Computed values

Si2H6 on θ = 0.25 ML O (hcp hollows, 2×2) on Ru(0001), coverage 0.99 per nm², reacted: split into 2 × SiH2 (on O and Ru) and 2 × H (on Ru), 2 Si-H and 1 Si-Si bonds opened by rev-vdW-DF2 => shortest Si(adsorbate)-Ru(surface) bond length 2.36 angstrom